In-Ga-Zn oxide (amorphous, 10:1:1 metal atomic ratio), O atom (bonded to 3 In and 1 Ga at 1.99 to 2.24 Å), quenched, defect-free, sample ID 3 by r²SCAN (remark: such values missed their lab check; a learned potential made the glass) -> quadrupole coupling C_Q of ¹⁷O 1.79 MHz, field-gradient asymmetry η 0.81
silver–iridium neutral-atom pair in isolation, lowest electronic state found, positive when Ir carries the partial positive charge by scalar-relativistic r2SCAN -> dipole moment (1.5 Å apart) 0.36 D, dipole moment (1.6 Å apart) -0.07 D, dipole moment (1.8 Å apart) -0.84 D, dipole moment (2 Å apart) -0.94 D, dipole moment (2.2 Å apart) -1.27 D, dipole moment (2.4 Å apart) -1.56 D